DFT-PBEsol run on hexagonal WSiC₂ (P6₃mc) finished: near-Fermi-level density of states (DOS, window half-width ≈ 0.2 eV) = 0.365 states/eV per atom, Voigt–Reuss–Hill shear modulus = 114.9 GPa, aggregate Young's modulus Y (VRH) = 296.3 GPa, elastic modulus C11 = 412.3 GPa, elastic modulus C12 = 153.2 GPa, elastic modulus C13 = 124.3 GPa
DFT-PBEsol run on rhombohedral B₂PSb (R3m), uniaxial [0001] strain of +3% finished: elastic modulus C44 = 91.35 GPa, E(ε) − E(0) = 12.04 meV/atom, uniaxial normal stress (compression negative) = 8.662 GPa, Poisson's ratio from the Hill-averaged bulk and shear moduli = 0.151, longitudinal sound velocity vl (polycrystalline) = 7.288 km s⁻¹, S-wave velocity of the polycrystalline material = 4.672 km s⁻¹